Q: What does r²SCAN give for Ti4SiN2 [Cmcm]?
A: The plasma energy ħω_p along a is 3.9 eV, the plasma frequency along the b axis is 2.1 eV and the Drude plasma energy ħω_p in the c direction is 2.9 eV.

Task: estimate the PBEsol + spin-orbit coupling result for rhombohedral Ni2AuSn4 [R-3m].
Answer: plasma frequency ω_p 5.7 eV, root mean square electron velocity on the Fermi surface 0.78 ×10⁶ m/s, sum of the spin-up and spin-down DOS at the Fermi energy 0.40 per eV per atom, electron-phonon coupling strength 0.30, transport electron-phonon coupling constant 0.30 and phonon energy at which the cumulative transport electron-phonon coupling reaches half its total 13 meV

Task: estimate the PBEsol + spin-orbit coupling result for cubic Sr3Ta4O12 [Im-3].
Answer: plasma frequency ω_p 3.7 eV, root mean square electron velocity on the Fermi surface 0.63 ×10⁶ m/s, logarithmic average phonon frequency ω_log 32 meV, ħω̄_2 48 meV, λ⟨ω²⟩ 470 meV² and phonon energy at 50% of the integrated e-ph coupling strength λ 37 meV

Task: estimate the r²SCAN result for tetragonal Pr2InGe2 [P4/mbm].
Answer: plasma frequency ω_p 3.4 eV, root mean square electron velocity on the Fermi surface 0.53 ×10⁶ m/s, sum of the spin-up and spin-down DOS at the Fermi energy 0.41 per eV per atom, electron-phonon coupling strength 0.51, transport electron-phonon coupling constant 0.53 and phonon energy at which the cumulative transport electron-phonon coupling reaches half its total 11 meV

Q: What does PBEsol + spin-orbit coupling give for CsCl-type LuHg [Pm-3m]?
A: The plasma frequency ω_p is 4.9 eV, the root mean square electron velocity on the Fermi surface is 0.60 ×10⁶ m/s, the sum of the spin-up and spin-down DOS at the Fermi energy is 0.59 per eV per atom, the electron-phonon coupling strength is 0.47, the transport electron-phonon coupling constant is 0.57 and the phonon energy at which the cumulative transport electron-phonon coupling reaches half its total is 6.6 meV.

Task: estimate the PBEsol + spin-orbit coupling result for hexagonal BaZnSn [P63/mmc].
Answer: plasma frequency ω_p 1.8 eV, root mean square electron velocity on the Fermi surface 0.41 ×10⁶ m/s, sum of the spin-up and spin-down DOS at the Fermi energy 0.21 per eV per atom, electron-phonon coupling strength 0.17, transport electron-phonon coupling constant 0.20 and phonon energy at which the cumulative transport electron-phonon coupling reaches half its total 10 meV

Task: estimate the r²SCAN result for ZrGe2 [Cmcm].
Answer: plasma frequency ω_p 3.6 eV, root mean square electron velocity on the Fermi surface 0.59 ×10⁶ m/s, logarithmic average phonon frequency ω_log 20 meV, ħω̄_2 22 meV, λ⟨ω²⟩ 140 meV² and phonon energy at 50% of the integrated e-ph coupling strength λ 22 meV

Task: estimate the r²SCAN result for MgNiGe [Pnma].
Answer: plasma frequency ω_p 4.6 eV, root mean square electron velocity on the Fermi surface 0.56 ×10⁶ m/s, logarithmic average phonon frequency ω_log 15 meV, ħω̄_2 19 meV, λ⟨ω²⟩ 120 meV² and phonon energy at 50% of the integrated e-ph coupling strength λ 14 meV

Q: What does GGA-PBEsol give for cubic MnNi7 [Fm-3m]?
A: The majority-spin plasma energy is 4.3 eV, the density of states at the Fermi energy in the majority spin channel is 0.22 per eV per atom, the λ_ep for majority-spin carriers is 0.072, the transport EPC parameter in the majority spin channel is 0.074, the ħω_p (minority spin) is 3.4 eV and the minority-spin density of states at the Fermi level is 0.92 per eV per atom.

Q: What does r²SCAN give for Ti2GaC MAX phase [P63/mmc]?
A: The plasma frequency ω_p is 3.9 eV, the root mean square electron velocity on the Fermi surface is 0.49 ×10⁶ m/s, the logarithmic average phonon frequency ω_log is 27 meV, the ħω̄_2 is 39 meV, the λ⟨ω²⟩ is 280 meV² and the phonon energy at 50% of the integrated e-ph coupling strength λ is 32 meV.

Task: estimate the r²SCAN result for hexagonal Zr4C2SbSe [P-6m2].
Answer: plasma energy ħω_p along a 4.3 eV and Drude plasma energy ħω_p in the c direction 2.2 eV

Q: What does r²SCAN give for monoclinic TiGeSi [C2/c]?
A: The plasma frequency ω_p is 5.2 eV, the root mean square electron velocity on the Fermi surface is 0.65 ×10⁶ m/s, the logarithmic average phonon frequency ω_log is 25 meV, the ħω̄_2 is 29 meV, the λ⟨ω²⟩ is 260 meV² and the phonon energy at 50% of the integrated e-ph coupling strength λ is 27 meV.

Q: What does PBEsol + spin-orbit coupling give for NaCl-type ThAs?
A: The plasma frequency ω_p is 5.3 eV, the root mean square electron velocity on the Fermi surface is 0.63 ×10⁶ m/s, the sum of the spin-up and spin-down DOS at the Fermi energy is 0.71 per eV per atom, the electron-phonon coupling strength is 0.31, the transport electron-phonon coupling constant is 0.37 and the phonon energy at which the cumulative transport electron-phonon coupling reaches half its total is 12 meV.

Task: estimate the PBEsol + spin-orbit coupling result for Nb2Sn [I4/mmm].
Answer: plasma frequency ω_p 4.0 eV, root mean square electron velocity on the Fermi surface 0.49 ×10⁶ m/s, logarithmic average phonon frequency ω_log 19 meV, ħω̄_2 21 meV, λ⟨ω²⟩ 130 meV² and phonon energy at 50% of the integrated e-ph coupling strength λ 21 meV

Q: What does r²SCAN give for hexagonal Sc4SeS3 [P63/mmc]?
A: The plasma energy ħω_p along a is 3.2 eV and the Drude plasma energy ħω_p in the c direction is 2.2 eV.

Task: estimate the r²SCAN result for BaSrGa2Si2 [P-3m1].
Answer: plasma frequency ω_p 3.6 eV, root mean square electron velocity on the Fermi surface 0.58 ×10⁶ m/s, logarithmic average phonon frequency ω_log 5.9 meV, ħω̄_2 10 meV, λ⟨ω²⟩ 160 meV² and phonon energy at 50% of the integrated e-ph coupling strength λ 4.8 meV

Task: estimate the r²SCAN result for Y3Rh2PdSn3 [P-62m].
Answer: plasma frequency ω_p 3.5 eV, root mean square electron velocity on the Fermi surface 0.51 ×10⁶ m/s, sum of the spin-up and spin-down DOS at the Fermi energy 0.39 per eV per atom, electron-phonon coupling strength 0.31, transport electron-phonon coupling constant 0.39 and phonon energy at which the cumulative transport electron-phonon coupling reaches half its total 12 meV

Q: What does r²SCAN give for Ta3W [Immm]?
A: The plasma frequency ω_p is 6.8 eV, the root mean square electron velocity on the Fermi surface is 0.61 ×10⁶ m/s, the sum of the spin-up and spin-down DOS at the Fermi energy is 0.85 per eV per atom, the electron-phonon coupling strength is 0.53, the transport electron-phonon coupling constant is 0.50 and the phonon energy at which the cumulative transport electron-phonon coupling reaches half its total is 16 meV.

Task: estimate the r²SCAN result for hexagonal BaCaAg4 [P6/mmm].
Answer: plasma frequency ω_p 4.3 eV, root mean square electron velocity on the Fermi surface 0.77 ×10⁶ m/s, sum of the spin-up and spin-down DOS at the Fermi energy 0.31 per eV per atom, electron-phonon coupling strength 0.22, transport electron-phonon coupling constant 0.21 and phonon energy at which the cumulative transport electron-phonon coupling reaches half its total 6.7 meV

Task: estimate the r²SCAN result for hexagonal Y5Ge3 [P63/mcm].
Answer: plasma frequency ω_p 1.7 eV, root mean square electron velocity on the Fermi surface 0.23 ×10⁶ m/s, sum of the spin-up and spin-down DOS at the Fermi energy 0.51 per eV per atom, electron-phonon coupling strength 0.28, transport electron-phonon coupling constant 0.32 and phonon energy at which the cumulative transport electron-phonon coupling reaches half its total 14 meV

Task: estimate the r²SCAN result for La2Ru3RhGe4 [P-4m2].
Answer: plasma frequency ω_p 3.7 eV, root mean square electron velocity on the Fermi surface 0.49 ×10⁶ m/s, logarithmic average phonon frequency ω_log 15 meV, ħω̄_2 18 meV, λ⟨ω²⟩ 94 meV² and phonon energy at 50% of the integrated e-ph coupling strength λ 14 meV

Task: estimate the r²SCAN result for LuRh2 Laves phase.
Answer: plasma frequency ω_p 3.9 eV, root mean square electron velocity on the Fermi surface 0.44 ×10⁶ m/s, logarithmic average phonon frequency ω_log 13 meV, ħω̄_2 16 meV, λ⟨ω²⟩ 82 meV² and phonon energy at 50% of the integrated e-ph coupling strength λ 14 meV

Task: estimate the PBEsol + spin-orbit coupling result for FeB-type ThSi.
Answer: plasma energy ħω_p along a 2.1 eV, plasma frequency along the b axis 2.5 eV and Drude plasma energy ħω_p in the c direction 2.7 eV

Q: What does PBEsol + spin-orbit coupling give for YIrAl5 [P4/mmm]?
A: The plasma energy ħω_p along a is 5.1 eV and the Drude plasma energy ħω_p in the c direction is 3.2 eV.